Computed values

Within HSE, U2RaFr2O7 (I4/mmm) is found to have a calculated smallest direct band-gap energy E_g,dir of 3.77 eV.
Pa2BiCs3O9 (P-3m1) was studied in HSE, where its calculated smallest direct band-gap energy E_g,dir equals 2.73 eV, its calculated E_g^SOC equals 2.23 eV and its calculated minimum vertical band gap in the presence of SOC equals 2.58 eV.
CrLi5Br8 (Cmmm) was studied in HSE, where its calculated smallest direct band-gap energy E_g,dir equals 3.35 eV.
Within HSE, C11H15N3O5 (P-1) is found to have a calculated smallest direct band-gap energy E_g,dir of 4.35 eV and a calculated E_g^SOC of 4.35 eV.
potassium hexabromoselenate(IV) (Fm-3m) was studied in HSE, where its calculated smallest direct band-gap energy E_g,dir equals 2.64 eV and its calculated E_g^SOC equals 2.17 eV.
Sr3ZnTa2O9 (P-3m1) was studied in GW (G0W0@r2SCAN), where its calculated smallest direct band-gap energy E_g,dir equals 5.90 eV, its spectral weight of the quasiparticle peak at the VBM equals 0.77, its CBM quasiparticle weight Z equals 0.82, its calculated E_g^SOC equals 5.49 eV and its calculated minimum vertical band gap in the presence of SOC equals 5.78 eV.
half-Heusler CdLiAs was studied in GW (G0W0@r2SCAN), where its calculated smallest direct band-gap energy E_g,dir equals 0.68 eV, its spectral weight of the quasiparticle peak at the VBM equals 0.74, its CBM quasiparticle weight Z equals 0.76, its calculated E_g^SOC equals 0.59 eV and its calculated minimum vertical band gap in the presence of SOC equals 0.59 eV.
Ti3Zn2O8 (C2/m) was studied in HSE, where its calculated smallest direct band-gap energy E_g,dir equals 4.07 eV and its calculated E_g^SOC equals 3.93 eV.
RuCdSr2O6 (C2/m) was studied in HSE, where its calculated smallest direct band-gap energy E_g,dir equals 0.80 eV.
KTiVF6 (C2/c) was studied in HSE, where its calculated smallest direct band-gap energy E_g,dir equals 2.86 eV.
HgGdRbTe3 (Cmcm) was studied in HSE, where its calculated smallest direct band-gap energy E_g,dir equals 1.67 eV and its calculated E_g^SOC equals 1.46 eV.
K2Fe2O(C2O4)2Cl2·4H2O (Fdd2) was studied in HSE, where its calculated smallest direct band-gap energy E_g,dir equals 3.81 eV.
Within r2SCAN+U+rVV10, MnCaKCl6 (C2/c) is found to have a calculated smallest direct band-gap energy E_g,dir of 0.75 eV.
HfSnB2O6 (R-3) was studied in HSE, where its calculated smallest direct band-gap energy E_g,dir equals 4.92 eV, its calculated E_g^SOC equals 4.78 eV and its calculated minimum vertical band gap in the presence of SOC equals 4.84 eV.
TlS2O6F2 (P-3) was studied in HSE, where its calculated smallest direct band-gap energy E_g,dir equals 1.39 eV.
manganous fluoride (P4_2/nmc) was studied in HSE, where its calculated smallest direct band-gap energy E_g,dir equals 5.24 eV. Experimentally, MnF2 (rutile, P42/mnm) has a band gap of 9.0 eV.
C22H34MnN6O12 (P-1) was studied in HSE, where its calculated smallest direct band-gap energy E_g,dir equals 2.72 eV.
C13H11N3O3S (C2) was studied in HSE, where its calculated smallest direct band-gap energy E_g,dir equals 2.49 eV and its calculated E_g^SOC equals 2.48 eV.
Within r2SCAN+rVV10, GaK2CsBr4 (Cmcm) is found to have a calculated smallest direct band-gap energy E_g,dir of 3.19 eV.
Within HSE, SnHgNa2Se4 (I-4) is found to have a calculated smallest direct band-gap energy E_g,dir of 1.93 eV, a calculated E_g^SOC of 1.86 eV and a calculated minimum vertical band gap in the presence of SOC of 1.86 eV.
Within HSE, Mg11Ba6F34 (P-1) is found to have a calculated smallest direct band-gap energy E_g,dir of 9.04 eV and a calculated E_g^SOC of 9.04 eV.
FeC4O4·2H2O (R-3) was studied in HSE, where its calculated smallest direct band-gap energy E_g,dir equals 2.97 eV.
Within HSE, AgCrTe2 (R3m) is found to have a calculated smallest direct band-gap energy E_g,dir of 1.17 eV.
CrV2O6 (Pc) was studied in HSE, where its calculated smallest direct band-gap energy E_g,dir equals 2.04 eV.